r²SCAN run on N3Sc2Zr2 (C2/m), (001)-oriented surface, 16.3 Å film finished: surface energy γ = 2.08 J/m^2
GGA-PBEsol run on Ag4CoSc5 (P4/mmm), (110)-oriented surface, 9.2 Å film finished: surface energy γ = 1.28 J/m^2
HSE run on B2MoNi (Pnma), (001)-oriented surface, 13.4 Å film (remark: doubtful: it includes the strain energy of another functional's geometry) finished: surface energy γ = 2.21 J/m^2
HSE12 run on Pt2Ag3 (I4/mmm), (101) surface, 11.0 Å film (remark: doubtful: it includes the strain energy of another functional's geometry) finished: surface energy γ = 1.14 J/m^2
r2SCAN+SOC run on NP-LaPdSn, (001)-oriented surface, 15.8 Å film (remark: doubtful: it includes the strain energy of another functional's geometry) finished: surface energy γ = 1.25 J/m^2
r²SCAN run on Rb2TaCl6 (Fm-3m), (111) surface, 5.7 Å film finished: surface energy γ = 0.09 J/m^2
SCAN+rVV10 run on Li2MgN2Zn (R3m), (11-20)-oriented surface, 3.5 Å film (remark: doubtful: it includes the strain energy of another functional's geometry) finished: surface energy γ = 1.21 J/m^2
MS-PBEl run on calcium metavanadate (C2/c), (001)-oriented surface, 5.6 Å film (remark: doubtful: it includes the strain energy of another functional's geometry) finished: surface energy γ = 0.40 J/m^2
GGA-PBEsol run on IrSSb (Pca21), (010)-oriented surface, 18.1 Å film finished: surface energy γ = 1.67 J/m^2
HISS run on AgPdSr2 (P21/m), (010)-oriented surface, 6.9 Å film (remark: doubtful: it includes the strain energy of another functional's geometry) finished: surface energy γ = 0.61 J/m^2
r²SCAN run on half-Heusler ZrIrAs (F-43m), (110) surface, 12.9 Å film finished: surface energy γ = 1.81 J/m^2
r²SCAN run on Ir2CoPt (R3m), (11-20) surface, 8.1 Å film (remark: doubtful) finished: surface energy γ = 2.59 J/m^2